Tl2SiS3 [P-1], antisite S on the Si sublattice (S_Si), in the growth that favours it most by r2SCAN+rVV10 with HSE06 band edges → formation energy in the 0 charge state with the Fermi level at the valence band maximum 0.85 eV, formation energy in the -1 charge state with the Fermi level at the valence band maximum 1.86 eV, formation energy in the -2 charge state with the Fermi level at the valence band maximum 3.40 eV, formation energy in the -3 charge state with the Fermi level at the valence band maximum 5.49 eV, formation energy in the -4 charge state with the Fermi level at the valence band maximum 7.17 eV
Cd2ZnS3 (cadmium zinc sulfide) [Imm2], Li on the Cd site (Li_Cd), in the growth that favours it most by r2SCAN with HSE06 band edges → formation energy in the +1 charge state with the Fermi level at the valence band maximum 1.12 eV, formation energy in the 0 charge state with the Fermi level at the valence band maximum 1.19 eV, formation energy in the -1 charge state with the Fermi level at the valence band maximum 1.45 eV